Computed values

Task: estimate the PET-OMat-S (machine-learned potential) result for Cd3N2 (R-3c, No. 167).
Answer: C44 28.91 GPa, VRH Poisson's ratio 0.344, polycrystalline P-wave velocity 4.254 km/s, isotropic aggregate V_S 2.077 km/s and Debye temperature derived from elastic moduli 274.3 K